DFT results

Formula, Space group, System, Method, Remark, Result, lab value
ordered HfSTe₀.₇₅Se₀.₂₅, -, two-dimensional crystal, DFT (PBEsol), doubtful: the cell and its end members may not have kept one structure, energy of mixing from HfSTe and HfSSe as such sheets 1.348 meV/atom, -
1T-titanium diselenide, "P-3m1, no. 164", "two-dimensional crystal, 4-layer-thick film", DFT (PBEsol), -, work function 5.45 eV, -
GePtSiTi, "Pmn2₁, no. 31", "(100) slab, thickness t = 5.5 Å", DFT (r2SCAN), doubtful: it includes the strain energy of another functional's geometry, surface energy 1.66 J/m², -
ZnTe, F-43m, -, HSE06@PBE, -, computed widest gap near the Fermi level 1.894 eV; computed gap between filled and empty levels 1.894 eV, band gap 2.3 eV (300 K)
In₂Ni₃Sb₂, "C2/m, no. 12", "(001) slab, thickness t = 15.4 Å", WC, -, density of states within about 0.2 eV of the Fermi level 0.581 states/eV per atom, -
TaNbP2O10, P4mm, -, DFT (PBE), -, energy of mixing from NbPO5 and TaPO5 in the P4/nmm structure 1.062 meV/atom, -
fcc nickel, -, "(001) slab, thickness t = 5.3 Å", DFT (PBE), -, net moment 0.71 μB per atom, -
ordered Hf₀.₇₅Zr₀.₂₅N, "Pm-3m, no. 221", -, DFT-LDA, -, density of states within about 0.4 eV of the Fermi level 0.309 states/eV per atom, -
ordered Zn₀.₅Cd₀.₂₅Hg₀.₂₅S, "P-42m, no. 111", -, DFT (PBE), -, volume 23.1 Å³ per atom, -
tantalum pentoxide (Ta₂O₅), "Pbam, no. 55", "Zr_Ta center, 1 out of 8", BLYP, doubtful, net spin moment of the cell 0.000 μB; largest spin moment on one atom 0.000 μB, -
Al₄Ni₃, "C2/m, no. 12", "(001) slab, thickness t = 9.0 Å", vdW-DF-cx, doubtful: it includes the strain energy of another functional's geometry, surface energy 1.85 J/m², -
InAl2Sb3, P1, "Sn substituting for Al (site 2 of 4), 1 in 8", DFT (r2SCAN), -, computed widest gap near the Fermi level 0.368 eV; computed gap between filled and empty levels 0.000 eV, -
ordered Cd₀.₅Hg₀.₅Te, "R3m, no. 160", -, PET-OMAD-S (machine-learned potential), -, energy of formation -0.25 eV per atom, -
AuPdSn₈, "C2, no. 5", "neutral Hᵢ center, 30-atom supercell", DFT (r2SCAN), -, density of states within about 0.4 eV of the Fermi level 0.374 states/eV per atom, -
gallium antimonide (GaSb), "I-4m2, no. 119", -, r²SCAN+D3(BJ), -, density of states within about 0.2 eV of the Fermi level 0.354 states/eV per atom; mean Fermi velocity 12.83 10⁵ m/s, -
CdTeMoO6, P-421m, -, HSE06@PBE, -, computed band gap 4.59 eV, band gap 3.59 eV (tetragonal)
As₂MnO₆, "P-31m, no. 162", "neutral V_As center, 27-atom supercell", DFT (PBE), -, mean outward shift of the defect site's first shell of neighbours 0.120 Å; largest shift of a host atom 0.496 Å, -
MgO, P42/mnm, -, PBEsol+D3(BJ), doubtful: it includes the strain energy of another functional's geometry, energy of formation -2.66 eV per atom, "MgO (periclase, Fm-3m): formation enthalpy -601.7 kJ/mol (298 K, coarse crystals)"
Ag₃Li, "Imm2, no. 44", -, DFT (PBE), -, density 7.950 g/cm³; mean distance to the nearest neighbour 2.872 Å; lattice constant a 2.940 Å; lattice constant b 9.465 Å; lattice constant c 4.962 Å; mean distance from Li to its 12 nearest neighbours 2.903 Å, -
ordered Ta₀.₅Nb₀.₅, "Pm-3m, no. 221", -, SevenNet-l3i5 (machine-learned potential), without LO-TO splitting, top optical phonon 166 cm⁻¹, -
demicheleite-(I) (bismuth sulfoiodide), -, "neutral V_Bi center, 24-atom host supercell, chemical potentials taken from the elemental phases", PBEsol+D3(BJ), doubtful: it relaxed to a cell whose proportions differ from the given one's by over 8%, defect formation energy 3.32 eV, -
delafossite AgRhO2, R-3m, "(11-20) surface, 6.2 Å film", hybrid DFT (HSE06), -, ionization potential 5.41 eV, -
ordered Ga₀.₅Al₀.₅N, "P3m1, no. 156", "neutral Gaᵢ center, 36-atom host supercell, chemical potentials taken from the elemental phases", MACE-MPA-0 (machine-learned potential), -, defect formation energy 7.02 eV, -
α-cristobalite SiO2, P43212, "(100) surface, 7.5 Å film", DFT (PBEsol), -, electron affinity 2.37 eV, SiO2 (amorphous): electron affinity 0.9 eV (298 K)
Al₂N₄ScY, "Cmmm, no. 65", -, DFT (PBEsol), doubtful: the cell and its end members may not have kept one structure, energy of mixing from YSc3N4 and YAl3N4 in the Cmmm structure 158.4 meV/atom, -
palladium ditelluride (PdTe₂), "Pa-3, no. 205", "neutral V_Pd center, 24-atom supercell", DFT (PBE), -, mean outward shift of the defect site's first shell of neighbours -0.012 Å; largest shift of a host atom 0.073 Å, -
corundum-type titanium(III) oxide, -, "(0001) slab, thickness t = 7.0 Å", DFT-LDA, doubtful: it includes the strain energy of another functional's geometry, surface energy 1.98 J/m², -
marcasite-type ruthenium diarsenide, "Pnnm, no. 58", "(100) slab, thickness t = 8.1 Å", DFT-LDA, -, work function 5.04 eV, -
rh-indium oxide, -, "(0001) slab, thickness t = 9.7 Å", DFT (PBEsol), -, computed band gap 1.45 eV, "bulk In2O3 (corundum (α), R-3c): optical gap 3.7 eV"
I-copper tungsten sulfide, "I-42m, no. 121", "two-dimensional crystal, 1 ML", DFT-LDA, -, ionization potential 5.83 eV, -
Al₂GaNP₂, "P3m1, no. 156", "(11-20) slab, thickness t = 5.5 Å", DFT (PBEsol), -, surface energy 0.82 J/m², -
Cd₁₂S₁₀SeTe, "P1, no. 1", -, DFT (r2SCAN), -, mean distance from Te to its 4 nearest neighbours 2.774 Å, -